Compound, Space group, Functional, Result
Zr₆In₂S, "Fm-3m, no. 225", r2SCAN, average atomic basin volume of zirconium from Bader analysis 19.7 Å^3; average atomic basin volume of indium from Bader analysis 31.2 Å^3; average atomic basin volume of sulfur from Bader analysis 21.0 Å^3
IrSbBr₆, "C2, no. 5", r2SCAN+rVV10, average atomic basin volume of iridium from Bader analysis 16.4 Å^3; average atomic basin volume of antimony from Bader analysis 20.6 Å^3; average atomic basin volume of bromine from Bader analysis 34.0 Å^3
C₅H₅AuClOP, "Fdd2, no. 43", r2SCAN+rVV10, average atomic basin volume of gold from Bader analysis 27.1 Å^3; average atomic basin volume of hydrogen from Bader analysis 5.2 Å^3; average atomic basin volume of carbon from Bader analysis 11.7 Å^3; average atomic basin volume of phosphorus from Bader analysis 14.1 Å^3; average atomic basin volume of oxygen from Bader analysis 16.2 Å^3; average atomic basin volume of chlorine from Bader analysis 29.9 Å^3
jarosite-type RbFe₃(SeO₄)₂(OH)₆, -, r2SCAN+U, average atomic basin volume of rubidium from Bader analysis 21.9 Å^3; average atomic basin volume of iron from Bader analysis 7.6 Å^3; average atomic basin volume of hydrogen from Bader analysis 2.1 Å^3; average atomic basin volume of selenium from Bader analysis 8.4 Å^3; average atomic basin volume of oxygen from Bader analysis 15.2 Å^3
CaLaGaO₄, "Pnma, no. 62", r2SCAN, average atomic basin volume of calcium from Bader analysis 11.9 Å^3; average atomic basin volume of lanthanum from Bader analysis 19.7 Å^3; average atomic basin volume of gallium from Bader analysis 9.4 Å^3; average atomic basin volume of oxygen from Bader analysis 16.8 Å^3
Sr₂ScUS₆, "P2₁/c, no. 14", r2SCAN, average atomic basin volume of strontium from Bader analysis 19.1 Å^3; average atomic basin volume of scandium from Bader analysis 10.2 Å^3; average atomic basin volume of uranium from Bader analysis 18.1 Å^3; average atomic basin volume of sulfur from Bader analysis 29.9 Å^3
Na₄NiF₆, "R-3c, no. 167", r2SCAN+U, average atomic basin volume of sodium from Bader analysis 8.3 Å^3; average atomic basin volume of nickel from Bader analysis 8.3 Å^3; average atomic basin volume of fluorine from Bader analysis 15.2 Å^3
ZrMnSb₂, "C2/m, no. 12", r2SCAN, average atomic basin volume of zirconium from Bader analysis 16.1 Å^3; average atomic basin volume of manganese from Bader analysis 15.2 Å^3; average atomic basin volume of antimony from Bader analysis 31.8 Å^3